First-principles data

Cu3FeSi4 [#146] / GGA-PBE / E_f: 0.05 eV per atom